orthorhombic Gd3 O7 Os1 (Amm2, #38) / r2SCAN meta-GGA / ⟨μ_spin(Os)⟩ including induced moments 3 Bohr magnetons
tetragonal Eu1 Pt2 Si2 (I4/mmm, #139) / r²SCAN+U / ⟨μ_spin(Eu)⟩ including induced moments 7.26 Bohr magnetons
V2Co3Rh3 (Pmmm) / r2SCAN meta-GGA / ⟨μ_spin(V)⟩ including induced moments 0.85 Bohr magnetons
rhombohedral Ag1 O8 S2 V1 (R-3, #148) / r²SCAN+U / ⟨μ_spin(V)⟩ including induced moments 2 Bohr magnetons
Zn2VO4 (P4122) / r²SCAN+U / ⟨μ_spin(V)⟩ including induced moments 1 Bohr magnetons
HfTi2Bi (P4/mmm) / r2SCAN meta-GGA (remark: With all its spins parallel, the crystal lies 64 meV per spin above this order in r2SCAN, which is far less than in the model. So its spins don't follow the model, and none of these values can be relied on) / ⟨μ_spin(Ti)⟩ including induced moments 1.42 Bohr magnetons
trigonal Bi1 O6 Pt1 Sr1 (P312, #149) / r2SCAN meta-GGA / ⟨μ_spin(Pt)⟩ including induced moments 1 Bohr magnetons
monoclinic Cl4 O1 Ru1 Tl1 (C2/m, #12) / r2SCAN meta-GGA (remark: With all its spins parallel, the crystal lies 44 meV per spin above this order in r2SCAN+rVV10, which is far less than in the model. So its spins don't follow the model, and none of these values can be relied on) / ⟨μ_spin(Ru)⟩ including induced moments 1.13 Bohr magnetons